a-SiO₂ (4.1 Si-CH₃/nm²), C atom (in a molecule with no bond to the surface; bonded to 2 H, N and C; one of 4 alike) of intact adsorbed SiH2(NEt2)2, surface coverage 0.69 nm⁻² by PBEsol ΔSCF on r2SCAN+rVV10 geometries (remark: its lab check passed, but had no case like this; one small patch, and a learned potential made the glass) -> core-level C 1s binding energy (from the vacuum level of the adsorbate-free surface, calibrated to one measured line) 289.99 eV
bare (110)-oriented molybdenum surface, C atom (in C4H4S; bonded to H and 2 C, and to Mo of the surface; C-C 1.43 to 1.44 Å, C-surface Mo 2.25 Å) of reacted thiophene (rearranged), surface coverage 0.89 nm⁻² by r2SCAN ΔSCF on r2SCAN+rVV10 geometries (remark: its lab check passed, but had no case like this; other products may be lower) -> core-level C 1s binding energy (from the Fermi level, calibrated to one measured line) 284.27 eV
bare Rh(111), C atom (bonded to 3 H and Si; one of 2 alike) of intact adsorbed SiMe2(NMe2)2, coverage 1.01 per nm² by PBEsol ΔSCF on r2SCAN+rVV10 geometries (remark: its lab check passed, but had no case like this; the hole is probably overscreened in this small cell) -> core-level C 1s binding energy (from the Fermi level, calibrated to one measured line) 284.39 eV
hydroxylated α-Al₂O₃(0001) slab carrying 15.3 bridging OH groups per square nanometer of surface, C atom (in C4H12NSi; bonded to 3 H and Si; one of 2 alike) of the adsorbed product of the step O-H* + SiMe2(NMe2)2 → O-SiMe2(NMe2)* + HNMe2, surface coverage 0.73 nm⁻² by PBEsol ΔSCF on r2SCAN+rVV10 geometries (remark: its lab check passed, but had no case like this; the product may have lower forms) -> core-level C 1s binding energy (from the vacuum level of the adsorbate-free surface, calibrated to one measured line) 288.69 eV
bare Ru(0001), C atom (bonded to 2 H, N and C; one of 2 alike) of intact adsorbed SiMe3(NEt2), coverage 0.99 per nm² by PBEsol ΔSCF on r2SCAN+rVV10 geometries (remark: its lab check passed, but had no case like this) -> core-level C 1s binding energy (from the Fermi level, calibrated to one measured line) 285.63 eV
hydroxylated m-HfO₂(1̄11) with terminal and bridging OH coverages of 2.3 and 2.3 nm⁻², C atom (in C3H7Cl2Si; bonded to 2 H, C and Si) of the adsorbed product of the step O-H* + Si(nPr)Cl3 → O-Si(nPr)Cl2* + HCl, surface coverage 0.76 nm⁻² by HSE06 ΔSCF on r2SCAN+rVV10 geometries (remark: its lab check passed, but had no case like this; the product may have lower forms) -> core-level C 1s binding energy (from the vacuum level of the adsorbate-free surface, calibrated to one measured line) 288.53 eV
(111) surface of TiN with a full oxygen overlayer where the next nitrogen layer would lie and hydrogen on every third oxygen atom, C atom (in C2H8N, which has no bond to the surface; bonded to 3 H and N; one of 2 alike) of reacted HNMe2 (turned into C2H8N (with H from the slab, with no bond to the surface)), surface coverage 1.08 nm⁻² by RPBE ΔSCF on r2SCAN+rVV10 geometries (remark: its lab check passed, but had no case like this; an idealized termination; other products may be lower; the hole is probably overscreened in this small cell; a charge-transfer final state, so the main line may lie higher) -> core-level C 1s binding energy (from the Fermi level, calibrated to one measured line) 287.63 eV
clean Si(100)-p(2×2) with buckled dimers, C atom (bonded to O and Co, and to Si of the surface) of intact adsorbed Co(CO)3(NO), surface coverage 0.85 nm⁻² by HSE06 ΔSCF on r2SCAN+rVV10 geometries (remark: its lab check passed, but had no case like this; less sure, as electrons probably drifted into a level that the hole pulls down) -> core-level C 1s binding energy (from the vacuum level of the adsorbate-free surface, calibrated to one measured line) 291.48 eV
bare Cu(111), C atom (bonded to 2 H, N and C; one of 2 alike) of intact adsorbed ethylenediamine, coverage 1.14 per nm² by r2SCAN ΔSCF on r2SCAN+rVV10 geometries (remark: its lab check passed, but had no case like this; the hole is probably overscreened in this small cell) -> core-level C 1s binding energy (from the Fermi level, calibrated to one measured line) 286.78 eV
pristine RuAl (110) facet, C atom (bonded to H and 2 C; one of 2 alike) of intact adsorbed Pt(MeCp)Me3, surface coverage 1.00 nm⁻² by PBEsol ΔSCF on r2SCAN+rVV10 geometries (remark: its lab check passed, but had no case like this; partly dissociated, with a bond stretched by over 18%; at best metastable, as a reacted form is lower) -> core-level C 1s binding energy (from the Fermi level, calibrated to one measured line) 283.65 eV
bare bixbyite In2O3(111), C atom (in C2H3O2; bonded to 3 H and C) of reacted acetic acid (split into C2H3O2 (on In) and H (on O)), coverage 0.56 per nm² by r2SCAN ΔSCF on r2SCAN+rVV10 geometries (remark: other products may be lower) -> core-level C 1s binding energy (from the vacuum level of the adsorbate-free surface, calibrated to one measured line) 290.74 eV
(111) surface of iridium with 25% of its fcc hollows occupied by oxygen in a 2×2 superstructure, C atom (in CHO; bonded to H and O, and to O of the surface) of reacted HCHO (split into CHO (on Ir and O) and H (on Ir)), surface coverage 0.98 nm⁻² by PBEsol ΔSCF on r2SCAN+rVV10 geometries (remark: other products may be lower) -> core-level C 1s binding energy (from the Fermi level, calibrated to one measured line) 286.88 eV